{"formula": "AuAg2Sb", "sg": "I4/mmm, No. 139", "case": "121Sb Mössbauer parameters", "xc": "r2SCAN meta-GGA", "δ_IS (Sb, rel. to InSb) [mm/s]": -2.25, "eQV_zz(Sb) [mm/s]": 0.87, "EFG tensor eigenvalue V_zz for Sb [×10²¹ V/m²]": -1.98, "asymmetry parameter η of the Sb EFG tensor": 0.00}
{"formula": "InNbTe2", "sg": "P-6m2", "xc": "r2SCAN+rVV10", "ħω_p (intraband, unscreened) [eV]": 2.80, "minimum Drude plasma frequency over polarization directions [eV]": 2.40, "lowest plasmon excitation energy [eV]": 16.69, "solar energy absorption of an opaque layer [%]": 55, "daylight transmission at 10 nm thickness [%]": 37, "spectral extent of optical hyperbolicity [eV]": 0.00}
{"formula": "Rh3HoSi2", "sg": "P6/mmm, No. 191", "xc": "r2SCAN meta-GGA", "remark": "metallic, and in good metals electrons carry most of the heat", "ratio of bulk modulus to shear modulus": 1.74, "longitudinal sound velocity [km s⁻¹]": 6.06, "shear wave velocity [km s⁻¹]": 3.45, "v_m [km s⁻¹]": 3.84, "Debye temperature [K]": 456, "theoretical minimum κ_L [W/m·K]": 1.1}
{"formula": "HfNiCu4", "sg": "F-43m", "xc": "r2SCAN meta-GGA", "G [GPa]": 66.0, "elastic modulus (E) [GPa]": 176, "Poisson's ratio σ": 0.33, "crystallographic density D_x [g/cm3]": 10.6, "K [GPa]": 172, "universal elastic anisotropy (A_U)": 0.00}
{"formula": "LiKSi2O5", "sg": "P21, No. 4", "xc": "HSE06 hybrid DFT", "calculated lowest direct bandgap [eV]": 6.71, "bandgap calculated with spin–orbit coupling (SOC) [eV]": 6.64}
{"formula": "CaLa2Sn5", "sg": "Cmcm", "xc": "r2SCAN meta-GGA", "number of electrons in occupied 5d states per La atom": 2.3, "E_F-referenced center of mass of the occupied La 5d partial DOS [eV]": -2.48, "number of electrons in occupied 4f states per La atom": 0.2, "E_F-referenced center of mass of the occupied La 4f partial DOS [eV]": -1.44, "number of electrons in occupied 5s states per Sn atom": 1.5, "E_F-referenced center of mass of the occupied Sn 5s partial DOS [eV]": -7.46}
{"formula": "HfTiBiAs", "sg": "P-6m2", "xc": "r2SCAN meta-GGA", "average volume per atom [Å^3/atom]": 21}
{"formula": "La3Sn", "sg": "Pm-3m", "xc": "r2SCAN meta-GGA", "average volume of lanthanum atoms by Bader partitioning [Å^3]": 28.9, "average volume of tin atoms by Bader partitioning [Å^3]": 41.8}
{"formula": "MgK2HF3", "sg": "Immm, No. 71", "xc": "HSE06 hybrid DFT", "calculated VBM–CBM gap [eV]": 6.3}
{"formula": "FeLiF3", "sg": "P21/m, No. 11", "xc": "r2SCAN+U", "electron density-of-states effective mass [m_0]": 0.90, "effective density of states at the conduction band edge at room temperature [per cm³]": 2.1e+19, "spacing of the two lowest conduction bands in the spin channel of the CBM [eV]": 0.48, "hole eff. mass [m_0]": 19, "valence band DOS mass [m_0]": 20, "effective valence band density of states (300 K) [per cm³]": 2.3e+21}
{"formula": "Sn2Ag7Mg2Sb", "sg": "Cmmm, No. 65", "case": "119Sn Mössbauer parameters", "xc": "r2SCAN meta-GGA", "δ(Sn) relative to CaSnO3 or SnO2 [mm/s]": 2.11, "Sn quadrupole splitting [mm/s]": -0.53, "EFG tensor eigenvalue V_zz for Sn [×10²¹ V/m²]": 5.83, "asymmetry parameter η of the Sn EFG tensor": 0.75}
{"formula": "CrLuBa3S6", "sg": "R-3c, No. 167", "xc": "r2SCAN+rVV10", "largest sphere-integrated spin magnetic moment [μ_B]": 2.75, "splitting between spin-up and spin-down bands averaged over the top 1 eV of filled states [eV]": 0.012, "average spin splitting in the lowest 1 eV of unoccupied states [eV]": 0.015, "energy difference E_non-AM − E_AM between the most stable non-altermagnetic and altermagnetic orders [meV per magnetic atom]": 0.8}
{"formula": "Rh3Sc2Y3", "sg": "Cmcm, No. 63", "xc": "r2SCAN meta-GGA", "EFG tensor eigenvalue V_zz for Sc [×10²¹ V/m²]": 0.74, "asymmetry parameter η of the Sc EFG tensor": 0.81, "magnitude of the Sc quadrupole coupling constant [MHz]": 3.95, "maximum scandium nuclear quadrupole resonance (NQR) frequency [MHz]": 0.786}
{"formula": "C6N3S2F4", "sg": "C2/c, No. 15", "xc": "r2SCAN+rVV10", "enthalpy of formation [eV/atom]": -0.4}
{"formula": "PtMg4Y", "sg": "Pmma, No. 51", "xc": "r2SCAN meta-GGA", "EFG tensor eigenvalue V_zz for Y [×10²¹ V/m²]": 6.01, "asymmetry parameter η of the Y EFG tensor": 0.57}
{"formula": "Cs2U2O16Se3", "sg": "P-421m, No. 113", "xc": "HSE06 hybrid DFT", "calculated lowest direct bandgap [eV]": 4.54, "bandgap calculated with spin–orbit coupling (SOC) [eV]": 4.32, "calculated lowest direct bandgap including spin-orbit interaction [eV]": 4.32}